First-principles data

With transition-state theory on r²SCAN+rVV10 (no better than guessing on published processes), we obtain for the initial uptake of bis(cyclopentadienyl)dihydridomolybdenum after the inhibitor butanethiol (100 Pa; a full layer wherever it stays) on bare TiN(100) surface versus an amorphous SiO₂ surface with 4.1 OH per nm² (precursor at 10 Pa) (remark: this method missed its lab check on sticking probabilities; first steps on ideal surfaces, not a film's selectivity; one patch of a glass that a learned potential made; the limits are for a further step that takes 1 s or no time; the slab has a lower form; this approach missed its lab check on selectivity; uptake on SiO2 may be too high; uptake on TiN(100) is rough) a lower limit of log10 of the uptake rate on TiN(100) over that on SiO2 (150 °C) of -95.5, a lower limit of log10 of the uptake rate on TiN(100) over that on SiO2 (250 °C) of -73.5, a lower limit of log10 of the uptake rate on TiN(100) over that on SiO2 (350 °C) of -59.9, a upper limit of log10 of the uptake rate on TiN(100) over that on SiO2 (150 °C) of -46.9, a upper limit of log10 of the uptake rate on TiN(100) over that on SiO2 (250 °C) of -38.0 and a upper limit of log10 of the uptake rate on TiN(100) over that on SiO2 (350 °C) of -32.0.